First-principles data

orthorhombic AuRhCa (Imma), 197Au Mössbauer spectrum | r2SCAN meta-GGA | Au quadrupole splitting -3.32 mm/s | electric field gradient V_zz at Au -31.3 ×10²¹ V/m² | EFG asymmetry (Au) 0.07
trigonal IrYCaO6 (P-31c), 193Ir Mössbauer spectrum | r2SCAN meta-GGA | Ir quadrupole splitting 1.89 mm/s | electric field gradient V_zz at Ir 12.2 ×10²¹ V/m² | EFG asymmetry (Ir) 0.00
Ca3WO6 (P21/c), W on Ca's site, site 2a at 0 0 0, in the growth that favours it most | r2SCAN with HSE06 band edges | midgap formation energy -3.15 eV
PbI2 on HfNBr | r2SCAN+rVV10 with HSE06 band edges | barrier height for electrons going from HfNBr to PbI2 -0.299 eV
rhombohedral AlLaO3, Mg–N defect pair (Mg_Al–N_O) | HSE06 hybrid DFT (remark: Mg_Al–N_O(0) is lower with its parts further apart) | metastable transition level ε(0/−1) measured from the VBM 1.61 eV | metastable transition level ε(0/−1) measured down from the CBM 3.85 eV
triclinic Nb2O5 (P1), Cl atom occupying an O lattice site (Cl_O), 1a site at x = 0.62, y = 0.4, z = 0.85, growth conditions giving the lowest defect formation energy | r2SCAN with HSE06 band edges (remark: further charges may be stable) | midgap formation energy -0.02 eV
trigonal OsCoPbO6 (P312) | r2SCAN+U | electric field gradient V_zz at Os -17.1 ×10²¹ V/m² | EFG asymmetry (Os) 0.00 | magnitude of the Os quadrupole coupling constant 355 MHz | highest pure quadrupole resonance frequency of osmium 178 MHz
Fe4Rh4Pt5 (I4/m) | r2SCAN + spin-orbit coupling | orbital moment per Fe atom (M ∥ c) 0.073 μ_B | orbital moment per Rh atom (M ∥ c) 0.045 μ_B | orbital contribution to the Fe magnetic moment with spins oriented along the a axis 0.068 μ_B | orbital contribution to the Rh magnetic moment with spins oriented along the a axis 0.042 μ_B
ErPO4 (I41/amd), C on O's site | r2SCAN with HSE06 band edges (remark: further charges may be stable; 4f levels left out) | transition level ε(+4/+2) measured from the VBM 1.23 eV | transition level ε(+4/+2) measured down from the CBM 6.85 eV
TiIr4Zn2Ge (P4/mmm), 193Ir Mössbauer spectrum | r2SCAN meta-GGA | Ir quadrupole splitting 0.38 mm/s | electric field gradient V_zz at Ir 2.49 ×10²¹ V/m² | EFG asymmetry (Ir) 0.16
Cu2HgIn2S5 (Cm) | GW (G₀W₀@HSE06) | theoretical band gap E_g 0.97 eV
orthorhombic AlLa3O (Cmcm) | r2SCAN+rVV10 | ΔE_f -1.39 eV atom⁻¹
orthorhombic BiAu2K4Sb (Amm2), 197Au Mössbauer spectrum | r2SCAN+rVV10 | Au quadrupole splitting -4.78 mm/s | electric field gradient V_zz at Au -45.0 ×10²¹ V/m² | EFG asymmetry (Au) 0.06
monoclinic Sn3CoTe (P2_1) | r2SCAN+rVV10 | 46 component of the elastic stiffness tensor in Voigt notation -2.5 GPa
Ba2CoIr (R3m) | r2SCAN + spin-orbit coupling | orbital moment per Ir atom (M ∥ c) -0.007 μ_B | orbital contribution to the Ir magnetic moment with spins oriented along the a axis 0.093 μ_B
WMo3Se8 (P-6m2), electrons | r2SCAN + spin-orbit coupling (remark: The undoped crystal's own electrons and holes change the coefficient by 10 μV/K or more up to 10¹⁸ per cm³ at 900 K, and the second set's often at heavier doping and lower temperature too. Those values hang on the gap, and on giving electrons and holes the same relaxation time. r2SCAN usually makes a gap too narrow) | Seebeck coefficient at 600 K and a carrier concentration of 1e+18 cm⁻³ -687 μV/K | Seebeck coefficient at 600 K and a carrier concentration of 1e+19 cm⁻³ -490 μV/K | Seebeck coefficient at 600 K and a carrier concentration of 1e+20 cm⁻³ -297 μV/K